Relaxed structures from a DFT study of Mn substituting for Al at the coincidence interface of Al3Sc(111) with N-terminated wurtzite AlN(000-1)

They can include metastable forms and reference structures, such as a clean host or a free molecule. Learned potentials proposed many of the starting structures, and made any amorphous part.

A slab (Al132MnN52Sc27, net moment 10.2 μB), relaxed in r2SCAN with the first 42 atoms held:
212
Lattice="11.5584 0 0 -5.7792 10.0099 0 0 0 37.7" pbc="T T F"
N 8.093 0.797 13.529
N -0.288 1.554 13.53
Al 9.463 2.091 13.466
N 9.018 3.924 13.533
N 5.02 0.044 13.587
N 2.839 2.342 13.647
N 5.932 3.157 13.574
N 0.586 4.606 13.583
N 3.678 5.422 13.57
N 6.767 6.238 13.65
N -1.651 6.96 13.588
N 1.432 7.695 13.643
N 4.521 8.515 13.576
N -3.883 9.276 13.588
Al 3.24 0.523 14.183
Al 6.345 1.363 14.18
Al 1.031 2.829 14.208
Al 4.173 3.673 14.19
Al 7.252 4.425 14.202
Al -1.172 5.153 14.186
Al 1.919 5.875 14.188
Al 4.947 6.727 14.184
Al -3.413 7.491 14.183
Al -0.34 8.261 14.179
Al 2.761 9.023 14.195
Al 5.872 9.765 14.184
Al -2.12 7.066 16.731
Al -3.563 9.593 16.725
Al -0.656 9.577 16.728
Al 6.552 2.018 16.8
Al 0.74 2.106 16.828
Sc 3.612 2.074 16.824
Al 5.075 4.538 16.765
Al 7.989 4.525 16.83
Al -0.712 4.599 16.801
Al 2.209 4.629 16.763
Sc 6.587 7.032 16.822
Sc 0.801 7.121 16.827
Al 3.72 7.064 16.758
Al 2.271 9.589 16.826
Al 5.16 9.605 16.795
Sc 9.444 2.069 16.915
N 3.24 0.551 6.542
N 4.124 3.631 6.534
N 1.892 5.927 6.54
N 5.008 6.716 6.501
N -3.433 7.481 6.542
N -0.328 8.248 6.52
N 6.351 1.312 6.553
N 0.997 2.846 6.591
N 7.237 4.399 6.554
N -1.214 5.17 6.565
N 2.786 9.017 6.56
N 5.895 9.795 6.617
Al 5.07 0.016 6.836
N 9.461 2.09 6.814
Al 0.518 4.604 6.85
Al -1.601 6.952 6.843
Al 4.616 8.488 6.845
Al 8.087 0.833 6.874
Al -0.296 1.562 6.86
Al 2.733 2.363 6.864
Al 5.918 3.053 6.857
Al 9.06 3.909 6.875
Al 3.721 5.473 6.853
Al 6.728 6.217 6.851
Al 1.393 7.744 6.859
Al -3.929 9.295 6.878
N 4.982 0.037 8.81
Al 9.452 2.083 8.833
N 2.843 2.329 8.798
N 5.895 3.166 8.797
N 0.59 4.684 8.816
N 3.657 5.402 8.8
N 6.806 6.215 8.793
N -1.682 6.985 8.814
N 1.465 7.715 8.797
N 4.523 8.494 8.816
N -3.842 9.263 8.815
N 8.104 0.757 8.889
N 8.976 3.917 8.888
N -0.308 1.581 8.967
Al 6.318 1.326 9.183
Al 1.042 2.874 9.185
Al -1.202 5.192 9.195
Al 5 6.709 9.204
Al -0.334 8.254 9.206
Al 5.893 9.766 9.172
Al 3.244 0.541 9.296
Al 4.126 3.63 9.287
Al 7.218 4.434 9.29
Al 1.899 5.936 9.291
Al -3.424 7.479 9.295
Al 2.779 8.988 9.296
N 6.309 1.343 11.149
N 3.227 0.55 11.217
N 1.07 2.87 11.162
N 4.128 3.632 11.204
N 7.208 4.443 11.202
N -1.182 5.19 11.159
N 1.904 5.94 11.21
N 5.007 6.704 11.169
N -3.436 7.474 11.218
N -0.318 8.253 11.18
N 2.762 8.981 11.209
N 5.908 9.738 11.151
Al 8.073 0.78 11.544
Al -0.274 1.557 11.458
N 9.448 2.096 11.456
Al 5.014 0.04 11.64
Al 9.009 3.948 11.551
Al 0.578 4.636 11.643
Al -1.644 6.965 11.643
Al 4.556 8.501 11.639
Al 2.809 2.349 11.678
Al 5.908 3.131 11.656
Al 3.682 5.429 11.652
Al 6.768 6.224 11.681
Al 1.436 7.714 11.678
Al -3.891 9.273 11.657
Sc 0.805 0.428 19.222
Al 3.676 0.388 19.167
Sc 6.567 0.367 19.221
Al 9.471 0.383 19.203
Al -0.661 2.933 19.206
Al 2.207 2.933 19.171
Al 5.118 2.895 19.151
Al 7.975 2.897 19.205
Sc -2.148 5.419 19.225
Al 0.765 5.409 19.152
Sc 3.669 5.41 19.223
Al 6.543 5.382 19.172
Al -3.547 7.925 19.17
Al -0.682 7.911 19.168
Al 2.254 7.909 19.171
Al 5.121 7.923 19.151
Al 5.113 1.231 21.549
Sc -2.107 8.744 21.549
Al -0.654 1.238 21.568
Al 2.224 1.241 21.557
Al 8.003 1.231 21.568
Al 3.666 3.745 21.555
Sc 6.548 3.732 21.557
Al -2.115 3.75 21.573
Sc 0.781 3.753 21.552
Al -3.56 6.241 21.564
Al -0.671 6.245 21.556
Al 2.231 6.243 21.557
Al 5.118 6.24 21.561
Al -4.994 8.747 21.559
Al 0.784 8.739 21.555
Sc 3.675 8.739 21.554
Al 0.777 2.067 23.918
Sc 3.668 2.075 23.912
Al 6.563 2.077 23.933
Sc 9.451 2.074 23.932
Al -0.662 4.574 23.939
Al 2.226 4.577 23.923
Al 5.117 4.576 23.915
Al 8.004 4.573 23.929
Al -2.11 7.071 23.921
Sc 0.786 7.075 23.92
Al 3.677 7.073 23.916
Sc 6.562 7.073 23.942
Al -3.559 9.577 23.909
Al -0.658 9.582 23.916
Al 2.229 9.578 23.934
Al 5.12 9.582 23.918
Al 3.664 0.382 26.247
Sc 0.778 0.396 26.279
Sc 6.568 0.413 26.273
Al 9.457 0.417 26.308
Al -0.688 2.898 26.309
Al 2.231 2.894 26.282
Al 5.128 2.935 26.274
Al 7.998 2.922 26.323
Sc -2.102 5.409 26.294
Al 0.809 5.443 26.329
Sc 3.691 5.404 26.263
Al 6.569 5.385 26.319
Al -3.538 7.907 26.307
Al -0.672 7.917 26.26
Al 2.244 7.887 26.303
Al 5.114 7.912 26.304
Al 4.973 1.334 28.465
Al 0.818 8.595 28.492
Sc 0.766 3.702 28.595
Al 2.199 1.213 28.674
Al 8.15 1.355 28.68
Al 3.629 3.814 28.683
Al -3.544 6.213 28.681
Al 5.068 6.239 28.677
Al -0.608 6.262 28.654
Al -4.975 8.748 28.672
Sc -2.048 8.781 28.685
Sc 3.667 8.782 28.663
Al -0.668 1.236 28.784
Sc 6.529 3.717 28.782
Al -2.094 3.756 28.802
Mn 2.252 6.215 28.779
Al 6.38 0.36 30.446
Sc 3.812 1.999 30.941
Al -2.151 6.831 30.948
Al 0.862 2.026 31.017
Al -0.45 4.719 31.001
Sc 6.57 7.006 31.01
Al 3.676 7.057 30.983
Sc 0.743 7.341 31.013
Al 5.262 9.583 30.983
Al 2.205 4.603 31.101
Al 4.875 4.674 31.102
Al -3.639 9.582 31.091

A slab (Al132MnN52Sc27, net moment 10 μB), relaxed in r2SCAN with the first 42 atoms held:
212
Lattice="11.5584 0 0 -5.7792 10.0099 0 0 0 37.7" pbc="T T F"
N 8.093 0.797 13.529
N -0.288 1.554 13.53
Al 9.463 2.091 13.466
N 9.018 3.924 13.533
N 5.02 0.044 13.587
N 2.839 2.342 13.647
N 5.932 3.157 13.574
N 0.586 4.606 13.583
N 3.678 5.422 13.57
N 6.767 6.238 13.65
N -1.651 6.96 13.588
N 1.432 7.695 13.643
N 4.521 8.515 13.576
N -3.883 9.276 13.588
Al 3.24 0.523 14.183
Al 6.345 1.363 14.18
Al 1.031 2.829 14.208
Al 4.173 3.673 14.19
Al 7.252 4.425 14.202
Al -1.172 5.153 14.186
Al 1.919 5.875 14.188
Al 4.947 6.727 14.184
Al -3.413 7.491 14.183
Al -0.34 8.261 14.179
Al 2.761 9.023 14.195
Al 5.872 9.765 14.184
Al -2.12 7.066 16.731
Al -3.563 9.593 16.725
Al -0.656 9.577 16.728
Al 6.552 2.018 16.8
Al 0.74 2.106 16.828
Sc 3.612 2.074 16.824
Al 5.075 4.538 16.765
Al 7.989 4.525 16.83
Al -0.712 4.599 16.801
Al 2.209 4.629 16.763
Sc 6.587 7.032 16.822
Sc 0.801 7.121 16.827
Al 3.72 7.064 16.758
Al 2.271 9.589 16.826
Al 5.16 9.605 16.795
Sc 9.444 2.069 16.915
N 3.24 0.551 6.543
N 4.124 3.631 6.535
N 1.892 5.927 6.541
N 5.008 6.716 6.501
N -3.433 7.481 6.543
N -0.328 8.249 6.521
N 6.351 1.312 6.554
N 0.997 2.846 6.598
N 7.237 4.4 6.555
N -1.214 5.17 6.566
N 2.786 9.017 6.561
N 5.894 9.796 6.624
Al 5.07 0.016 6.837
N 9.462 2.09 6.818
Al -1.601 6.952 6.843
Al 4.615 8.488 6.847
Al 8.088 0.833 6.876
Al -0.297 1.563 6.863
Al 2.733 2.363 6.865
Al 5.918 3.054 6.858
Al 9.06 3.909 6.877
Al 0.518 4.604 6.852
Al 3.721 5.474 6.854
Al 6.728 6.217 6.852
Al 1.393 7.745 6.86
Al -3.928 9.295 6.88
N 4.982 0.037 8.811
Al 9.451 2.084 8.837
N 2.844 2.328 8.8
N 5.895 3.166 8.799
N 0.59 4.686 8.818
N 3.656 5.402 8.8
N 6.806 6.215 8.794
N -1.682 6.986 8.815
N 1.465 7.715 8.798
N 4.522 8.493 8.818
N -3.841 9.263 8.817
N 8.103 0.757 8.891
N 8.976 3.918 8.89
N -0.309 1.582 8.975
Al 6.318 1.327 9.184
Al 1.043 2.876 9.182
Al -1.202 5.193 9.197
Al 5 6.709 9.205
Al -0.334 8.254 9.206
Al 5.893 9.765 9.169
Al 3.244 0.541 9.297
Al 4.126 3.63 9.289
Al 7.218 4.434 9.291
Al 1.899 5.937 9.293
Al -3.424 7.479 9.296
Al 2.778 8.988 9.297
N 6.308 1.343 11.15
N 3.226 0.55 11.219
N 1.071 2.871 11.161
N 4.128 3.632 11.204
N 7.207 4.443 11.203
N -1.182 5.19 11.16
N 1.904 5.94 11.21
N 5.007 6.704 11.17
N -3.436 7.474 11.219
N -0.318 8.253 11.18
N 2.762 8.981 11.21
N 5.908 9.737 11.15
Al -0.275 1.558 11.449
Al 8.073 0.78 11.544
N 9.447 2.096 11.455
Al 5.014 0.041 11.64
Al 9.009 3.948 11.552
Al 0.578 4.636 11.643
Al -1.644 6.965 11.643
Al 4.556 8.501 11.639
Al 2.808 2.349 11.678
Al 5.908 3.131 11.657
Al 3.682 5.429 11.653
Al 6.768 6.224 11.681
Al 1.435 7.714 11.679
Al -3.892 9.273 11.656
Sc 0.806 0.428 19.222
Al 3.676 0.388 19.169
Sc 6.567 0.367 19.219
Al 9.472 0.385 19.202
Al -0.662 2.932 19.205
Al 2.206 2.933 19.17
Al 5.119 2.895 19.152
Al 7.976 2.897 19.204
Sc -2.148 5.419 19.224
Al 0.766 5.408 19.15
Sc 3.67 5.409 19.224
Al 6.543 5.382 19.173
Al -3.547 7.926 19.171
Al -0.683 7.912 19.167
Al 2.255 7.908 19.17
Al 5.121 7.924 19.152
Al 5.112 1.233 21.55
Al -0.653 1.238 21.567
Al 2.225 1.242 21.559
Al 8.006 1.233 21.563
Al -2.115 3.748 21.569
Al 3.666 3.745 21.558
Sc 6.547 3.734 21.558
Sc 0.781 3.752 21.55
Al -3.561 6.241 21.566
Al -0.671 6.245 21.553
Al 2.234 6.241 21.556
Al 5.118 6.24 21.564
Al -4.993 8.748 21.562
Sc -2.107 8.744 21.554
Al 0.784 8.739 21.552
Sc 3.677 8.74 21.551
Al 0.779 2.068 23.918
Sc 3.67 2.073 23.916
Al 6.562 2.086 23.93
Sc 9.451 2.074 23.935
Al -0.665 4.571 23.929
Al 2.231 4.578 23.916
Al 5.116 4.572 23.932
Al 8.002 4.573 23.932
Al -2.113 7.072 23.921
Sc 0.783 7.077 23.911
Al 3.68 7.069 23.913
Sc 6.566 7.074 23.944
Al -3.548 9.578 23.926
Al -0.666 9.582 23.916
Al 2.235 9.579 23.916
Al 5.124 9.581 23.92
Sc 6.58 0.411 26.227
Sc 0.781 0.4 26.28
Al 3.691 0.394 26.305
Al 9.459 0.42 26.316
Al -0.678 2.897 26.309
Al 2.237 2.895 26.287
Al 5.134 2.916 26.314
Al 7.997 2.912 26.337
Sc -2.107 5.4 26.286
Al 0.786 5.418 26.271
Sc 3.673 5.418 26.29
Al 6.564 5.383 26.318
Al -3.535 7.915 26.319
Al -0.675 7.92 26.266
Al 2.244 7.916 26.262
Al 5.127 7.913 26.306
Mn 5.011 1.335 28.466
Al 0.783 8.673 28.473
Sc 0.799 3.743 28.582
Al -0.634 6.245 28.63
Sc 3.659 8.744 28.65
Al 2.239 1.222 28.688
Al 8.077 1.31 28.688
Al 3.686 3.758 28.704
Al -3.541 6.216 28.667
Al 2.255 6.235 28.677
Al 5.105 6.226 28.688
Al -4.974 8.76 28.667
Al -0.665 1.234 28.779
Al -2.076 3.718 28.779
Sc 6.551 3.741 28.812
Sc -2.055 8.752 28.753
Al 6.307 0.276 30.487
Al -2.123 6.724 30.947
Sc 0.778 7.263 30.943
Al 0.831 2.048 31.033
Sc 3.823 2 30.979
Al -0.451 4.623 31.02
Al 3.702 7.035 31.016
Sc 6.582 7.01 31.002
Al 5.228 9.566 30.96
Al 2.242 4.6 31.118
Al 4.917 4.663 31.146
Al -3.691 9.625 31.104

A slab (Al132MnN52Sc27, net moment 10.1 μB), relaxed in r2SCAN with the first 42 atoms held:
212
Lattice="11.5584 0 0 -5.7792 10.0099 0 0 0 37.7" pbc="T T F"
N 8.093 0.797 13.529
N -0.288 1.554 13.53
Al 9.463 2.091 13.466
N 9.018 3.924 13.533
N 5.02 0.044 13.587
N 2.839 2.342 13.647
N 5.932 3.157 13.574
N 0.586 4.606 13.583
N 3.678 5.422 13.57
N 6.767 6.238 13.65
N -1.651 6.96 13.588
N 1.432 7.695 13.643
N 4.521 8.515 13.576
N -3.883 9.276 13.588
Al 3.24 0.523 14.183
Al 6.345 1.363 14.18
Al 1.031 2.829 14.208
Al 4.173 3.673 14.19
Al 7.252 4.425 14.202
Al -1.172 5.153 14.186
Al 1.919 5.875 14.188
Al 4.947 6.727 14.184
Al -3.413 7.491 14.183
Al -0.34 8.261 14.179
Al 2.761 9.023 14.195
Al 5.872 9.765 14.184
Al -2.12 7.066 16.731
Al -3.563 9.593 16.725
Al -0.656 9.577 16.728
Al 6.552 2.018 16.8
Al 0.74 2.106 16.828
Sc 3.612 2.074 16.824
Al 5.075 4.538 16.765
Al 7.989 4.525 16.83
Al -0.712 4.599 16.801
Al 2.209 4.629 16.763
Sc 6.587 7.032 16.822
Sc 0.801 7.121 16.827
Al 3.72 7.064 16.758
Al 2.271 9.589 16.826
Al 5.16 9.605 16.795
Sc 9.444 2.069 16.915
N 3.24 0.551 6.541
N 4.124 3.631 6.534
N 1.892 5.927 6.54
N 5.008 6.716 6.501
N -3.432 7.481 6.542
N -0.328 8.248 6.52
N 6.351 1.312 6.553
N 0.998 2.846 6.591
N 7.237 4.399 6.554
N -1.213 5.17 6.566
N 2.786 9.017 6.559
N 5.895 9.795 6.616
Al 5.07 0.016 6.835
N 9.462 2.089 6.814
Al 0.519 4.604 6.849
Al -1.601 6.952 6.843
Al 4.616 8.488 6.845
Al 8.087 0.833 6.873
Al -0.296 1.562 6.86
Al 2.733 2.362 6.863
Al 5.918 3.053 6.857
Al 9.06 3.909 6.875
Al 3.721 5.473 6.853
Al 6.728 6.217 6.851
Al 1.394 7.744 6.859
Al -3.929 9.295 6.878
N 4.982 0.037 8.81
Al 9.452 2.083 8.833
N 2.843 2.329 8.798
N 5.895 3.166 8.797
N 0.59 4.684 8.816
N 3.657 5.402 8.799
N 6.806 6.215 8.793
N -1.682 6.985 8.814
N 1.465 7.715 8.797
N 4.523 8.494 8.816
N -3.842 9.263 8.815
N 8.104 0.757 8.889
N 8.976 3.917 8.889
N -0.308 1.581 8.967
Al 6.319 1.326 9.183
Al 1.042 2.874 9.185
Al -1.202 5.192 9.195
Al 5 6.709 9.203
Al -0.334 8.254 9.205
Al 5.893 9.766 9.172
Al 3.244 0.541 9.296
Al 4.126 3.63 9.287
Al 7.218 4.434 9.29
Al 1.899 5.936 9.291
Al -3.424 7.479 9.295
Al 2.779 8.988 9.296
N 6.309 1.343 11.149
N 3.227 0.55 11.218
N 1.07 2.87 11.162
N 4.128 3.632 11.203
N 7.208 4.443 11.202
N -1.181 5.19 11.159
N 1.904 5.939 11.21
N 5.007 6.704 11.169
N -3.436 7.474 11.218
N -0.317 8.253 11.18
N 2.762 8.981 11.209
N 5.908 9.738 11.151
Al 8.073 0.78 11.544
Al -0.274 1.557 11.458
N 9.448 2.096 11.456
Al 5.015 0.04 11.64
Al 9.009 3.947 11.551
Al 0.578 4.636 11.643
Al -1.644 6.965 11.643
Al 4.556 8.501 11.639
Al 2.809 2.349 11.678
Al 5.908 3.13 11.656
Al 3.682 5.429 11.652
Al 6.768 6.224 11.681
Al 1.436 7.714 11.678
Al -3.891 9.273 11.657
Sc 0.805 0.429 19.223
Al 3.675 0.388 19.168
Sc 6.567 0.367 19.22
Al 9.471 0.384 19.203
Al -0.662 2.932 19.206
Al 2.207 2.933 19.171
Al 5.119 2.895 19.151
Al 7.976 2.897 19.205
Sc -2.148 5.419 19.225
Al 0.766 5.408 19.151
Sc 3.67 5.409 19.225
Al 6.543 5.382 19.172
Al -3.547 7.926 19.17
Al -0.683 7.911 19.167
Al 2.255 7.909 19.17
Al 5.121 7.924 19.151
Al 5.112 1.233 21.548
Sc -2.107 8.745 21.548
Al -0.653 1.238 21.569
Al 2.224 1.242 21.558
Al 8.005 1.233 21.566
Al -2.115 3.748 21.57
Al 3.666 3.745 21.557
Sc 6.548 3.734 21.556
Sc 0.782 3.753 21.552
Al -3.56 6.241 21.565
Al -0.672 6.244 21.554
Al 2.234 6.242 21.557
Al 5.117 6.239 21.564
Al -4.994 8.749 21.561
Al 0.785 8.74 21.552
Sc 3.677 8.74 21.552
Al 0.78 2.071 23.924
Sc 3.67 2.075 23.914
Al 6.564 2.082 23.931
Sc 9.455 2.073 23.935
Al -0.664 4.571 23.932
Al 2.228 4.577 23.924
Al 5.114 4.578 23.923
Al 8.005 4.572 23.93
Al -2.112 7.069 23.915
Sc 0.783 7.077 23.911
Al 3.679 7.07 23.916
Sc 6.563 7.074 23.947
Al -3.559 9.579 23.912
Al -0.66 9.584 23.91
Al 2.232 9.583 23.922
Al 5.122 9.581 23.921
Sc 6.567 0.417 26.249
Sc 0.781 0.397 26.288
Al 3.66 0.392 26.253
Al 9.462 0.416 26.312
Al -0.685 2.897 26.323
Al 2.239 2.893 26.292
Al 5.126 2.929 26.277
Al 8 2.917 26.318
Sc -2.104 5.403 26.289
Al 0.787 5.427 26.28
Sc 3.675 5.411 26.298
Al 6.57 5.38 26.319
Al -3.54 7.905 26.308
Al -0.678 7.916 26.251
Al 2.246 7.914 26.26
Al 5.116 7.912 26.305
Al 4.994 1.307 28.477
Al 0.788 8.655 28.469
Sc 0.794 3.757 28.599
Al -0.649 6.266 28.647
Al 2.197 1.227 28.711
Al 8.151 1.335 28.654
Al 3.662 3.783 28.707
Al -3.527 6.2 28.693
Al 2.25 6.245 28.694
Al 5.117 6.218 28.693
Al -4.976 8.732 28.67
Sc 3.654 8.742 28.657
Sc -2.059 8.771 28.674
Al -0.662 1.235 28.815
Al -2.078 3.738 28.81
Sc 6.539 3.701 28.778
Al 6.427 0.362 30.481
Al 5.258 9.57 30.948
Sc 3.848 1.998 30.969
Mn 0.829 2.115 31.021
Al -0.47 4.718 31.002
Al -2.113 6.886 30.958
Al 3.697 7.008 31.03
Sc 6.591 7.002 31.011
Sc 0.788 7.342 30.954
Al 2.248 4.579 31.11
Al 4.942 4.661 31.108
Al -3.665 9.642 31.083

A slab (Al132MnN52Sc27, net moment 9.9 μB), relaxed in r2SCAN with the first 42 atoms held:
212
Lattice="11.5584 0 0 -5.7792 10.0099 0 0 0 37.7" pbc="T T F"
N 8.093 0.797 13.529
N -0.288 1.554 13.53
Al 9.463 2.091 13.466
N 9.018 3.924 13.533
N 5.02 0.044 13.587
N 2.839 2.342 13.647
N 5.932 3.157 13.574
N 0.586 4.606 13.583
N 3.678 5.422 13.57
N 6.767 6.238 13.65
N -1.651 6.96 13.588
N 1.432 7.695 13.643
N 4.521 8.515 13.576
N -3.883 9.276 13.588
Al 3.24 0.523 14.183
Al 6.345 1.363 14.18
Al 1.031 2.829 14.208
Al 4.173 3.673 14.19
Al 7.252 4.425 14.202
Al -1.172 5.153 14.186
Al 1.919 5.875 14.188
Al 4.947 6.727 14.184
Al -3.413 7.491 14.183
Al -0.34 8.261 14.179
Al 2.761 9.023 14.195
Al 5.872 9.765 14.184
Al -2.12 7.066 16.731
Al -3.563 9.593 16.725
Al -0.656 9.577 16.728
Al 6.552 2.018 16.8
Al 0.74 2.106 16.828
Sc 3.612 2.074 16.824
Al 5.075 4.538 16.765
Al 7.989 4.525 16.83
Al -0.712 4.599 16.801
Al 2.209 4.629 16.763
Sc 6.587 7.032 16.822
Sc 0.801 7.121 16.827
Al 3.72 7.064 16.758
Al 2.271 9.589 16.826
Al 5.16 9.605 16.795
Sc 9.444 2.069 16.915
N 3.24 0.551 6.542
N 4.124 3.631 6.534
N 1.892 5.927 6.541
N 5.008 6.716 6.501
N -3.433 7.481 6.543
N -0.328 8.248 6.52
N 6.351 1.312 6.553
N 0.997 2.846 6.591
N 7.237 4.399 6.554
N -1.214 5.17 6.565
N 2.786 9.017 6.56
N 5.895 9.795 6.617
Al 5.07 0.016 6.836
N 9.461 2.089 6.815
Al 0.519 4.604 6.85
Al -1.601 6.952 6.843
Al 4.616 8.488 6.845
Al 8.087 0.833 6.874
Al -0.296 1.562 6.861
Al 2.733 2.362 6.864
Al 5.918 3.053 6.858
Al 9.06 3.909 6.875
Al 3.721 5.473 6.853
Al 6.728 6.217 6.851
Al 1.394 7.744 6.859
Al -3.929 9.295 6.878
N 4.981 0.037 8.81
Al 9.452 2.083 8.834
N 2.843 2.329 8.798
N 5.895 3.166 8.798
N 0.59 4.684 8.816
N 3.657 5.402 8.8
N 6.806 6.215 8.793
N -1.682 6.985 8.814
N 1.465 7.715 8.797
N 4.523 8.494 8.816
N -3.842 9.263 8.815
N 8.104 0.757 8.889
N 8.976 3.917 8.889
N -0.308 1.581 8.967
Al 6.318 1.326 9.183
Al 1.042 2.874 9.185
Al -1.202 5.192 9.196
Al 5 6.709 9.204
Al -0.334 8.254 9.206
Al 5.893 9.766 9.172
Al 3.244 0.541 9.296
Al 4.126 3.63 9.287
Al 7.218 4.434 9.29
Al 1.899 5.936 9.291
Al -3.424 7.479 9.295
Al 2.779 8.988 9.296
N 6.309 1.343 11.149
N 3.227 0.55 11.218
N 1.07 2.87 11.162
N 4.128 3.632 11.204
N 7.208 4.443 11.202
N -1.182 5.19 11.159
N 1.904 5.94 11.209
N 5.007 6.704 11.169
N -3.436 7.474 11.218
N -0.317 8.253 11.18
N 2.762 8.981 11.21
N 5.908 9.738 11.151
Al 8.073 0.78 11.543
Al -0.274 1.557 11.458
N 9.448 2.096 11.456
Al 5.014 0.04 11.64
Al 9.009 3.948 11.551
Al 0.578 4.636 11.643
Al -1.644 6.965 11.643
Al 4.556 8.501 11.639
Al 2.809 2.349 11.678
Al 5.908 3.131 11.657
Al 3.682 5.429 11.652
Al 6.768 6.224 11.681
Al 1.436 7.714 11.679
Al -3.891 9.273 11.656
Sc 0.805 0.428 19.222
Al 3.675 0.388 19.169
Sc 6.567 0.367 19.22
Al 9.471 0.383 19.203
Al -0.663 2.932 19.205
Al 2.207 2.933 19.17
Al 5.119 2.896 19.151
Al 7.975 2.897 19.205
Sc -2.147 5.419 19.224
Al 0.766 5.408 19.151
Sc 3.669 5.41 19.224
Al 6.543 5.383 19.173
Al -3.548 7.925 19.172
Al -0.685 7.912 19.168
Al 2.256 7.909 19.171
Al 5.121 7.923 19.152
Al 5.113 1.233 21.55
Sc 0.782 3.752 21.548
Al -0.655 1.238 21.568
Al 2.225 1.242 21.557
Al 8.005 1.233 21.565
Al -2.116 3.749 21.57
Al 3.667 3.746 21.557
Sc 6.547 3.733 21.556
Al -3.562 6.241 21.564
Al -0.673 6.243 21.556
Al 2.234 6.241 21.559
Al 5.117 6.24 21.563
Al -4.994 8.745 21.56
Sc -2.108 8.744 21.554
Al 0.785 8.74 21.554
Sc 3.677 8.739 21.555
Al 0.779 2.076 23.914
Sc 3.67 2.074 23.915
Al 6.564 2.082 23.933
Sc 9.452 2.073 23.934
Al -0.665 4.571 23.93
Al 2.229 4.577 23.922
Al 5.113 4.58 23.921
Al 8.004 4.574 23.929
Al -2.116 7.07 23.922
Sc 0.783 7.076 23.912
Al 3.682 7.071 23.921
Sc 6.562 7.073 23.948
Al -3.557 9.574 23.914
Al -0.656 9.586 23.912
Al 2.227 9.583 23.924
Al 5.117 9.577 23.925
Al -0.681 7.914 26.25
Sc 0.781 0.416 26.251
Al 3.662 0.384 26.251
Sc 6.571 0.419 26.264
Al 9.467 0.413 26.313
Al -0.683 2.898 26.323
Al 2.238 2.897 26.292
Al 5.13 2.937 26.276
Al 8.003 2.921 26.321
Sc -2.107 5.403 26.286
Al 0.788 5.415 26.28
Sc 3.678 5.413 26.295
Al 6.568 5.385 26.32
Al 2.252 7.913 26.259
Al -3.569 7.915 26.358
Al 5.144 7.921 26.361
Al 4.98 1.326 28.469
Al 0.788 8.626 28.454
Sc 0.796 3.737 28.608
Al -0.647 6.25 28.636
Al 2.181 1.165 28.672
Al 8.18 1.361 28.68
Al 3.665 3.79 28.706
Al 2.252 6.226 28.683
Al -3.561 6.254 28.678
Al 5.136 6.261 28.7
Mn -4.982 8.721 28.662
Sc 3.6 8.748 28.676
Sc -2.013 8.775 28.688
Al -0.631 1.179 28.773
Sc 6.538 3.705 28.779
Al -2.08 3.756 28.808
Al 6.422 0.352 30.437
Sc 3.819 1.977 30.945
Al -2.122 6.852 30.949
Sc 0.795 7.293 30.936
Al 5.274 9.515 30.939
Al 0.863 2.004 31.028
Al -0.465 4.704 31.009
Al 3.722 7.014 31.033
Al -3.646 9.532 31.001
Al 2.227 4.57 31.144
Al 4.912 4.622 31.12
Sc 6.603 6.929 31.073
